Calculated properties

r2SCAN gives Ti6O2N in P-31m a phonon-limited resistivity at 300 K along the best direction of 80.11 μΩ cm.

r2SCAN gives 413 MAX phase AlTi$_4$N$_3$ a phonon-limited resistivity at 300 K along the best direction of 43.95 μΩ cm.

PBEsol predicts that CaZnAl3 in I4mm has a phonon-limited resistivity at 300 K along the best direction of 7.51 μΩ cm, a ratio of the highest to the lowest resistivity by direction of 4.90, a phonon-limited resistivity at 77 K by Ziman's formula of 1.26 μΩ cm, a rise of the phonon-limited resistivity with temperature at 300 K of 0.384 % per K, a Drude lifetime of the electrons at 300 K of 22.0 fs and a plasma energy in PBEsol of 4.67 eV.

PBEsol gives tetragonal SrHg$_2$In$_2$ in I4/mmm a phonon-limited resistivity at 300 K along the best direction of 15.66 μΩ cm, a ratio of the highest to the lowest resistivity by direction of 1.66, a phonon-limited resistivity at 77 K by Ziman's formula of 4.12 μΩ cm, a rise of the phonon-limited resistivity with temperature at 300 K of 0.339 % per K, a Drude lifetime of the electrons at 300 K of 8.3 fs and a plasma energy in PBEsol of 5.72 eV.

r2SCAN predicts that orthorhombic Ti$_6$CrRh$_5$ in Cmmm has a phonon-limited resistivity at 300 K along the best direction of 36.50 μΩ cm.

r2SCAN gives tetragonal Zr$_4$RhSi in P4/mcc a phonon-limited resistivity at 300 K along the best direction of 70.77 μΩ cm.

PBEsol predicts that orthorhombic Rh$_2$ZrSi in Cmcm has a phonon-limited resistivity at 300 K along the best direction of 25.57 μΩ cm, a ratio of the highest to the lowest resistivity by direction of 2.15, a phonon-limited resistivity at 77 K by Ziman's formula of 6.48 μΩ cm, a rise of the phonon-limited resistivity with temperature at 300 K of 0.360 % per K, a Drude lifetime of the electrons at 300 K of 10.0 fs and a plasma energy in PBEsol of 3.60 eV.

r2SCAN gives orthorhombic Sc$_3$SiS$_2$ in Immm a phonon-limited resistivity at 300 K along the best direction of 15.46 μΩ cm.